With HISS, we obtain for Ta$_{2}$NbNi$_{3}$Al$_{6}$ in Cm, #8 a density of states within about 0.4 eV of the Fermi level of 0.429 states/eV per atom. Calculations on BaNiGa$_{2}$(11$\bar{2}$0) surface in R$\bar{3}$m, #166 (film thickness 10.4 Å) with hybrid DFT (HSE06) (remark: doubtful) yield a density of states within about 0.2 eV of the Fermi level of 0.680 states/eV per atom. Calculations on a sheet of Hf3S5Te in P31m (1 layer) with mBEEF yield an ionization potential of 6.36 eV. With DD-r²SCANH, we obtain for a Si-for-Ge substitution in Be$_{2}$SnGeP$_{4}$ in I$\bar{4}$, #82 (sublattice concentration 1/4) a theoretical widest gap near the Fermi level of 1.674 eV and a theoretical gap between filled and empty levels of 1.674 eV.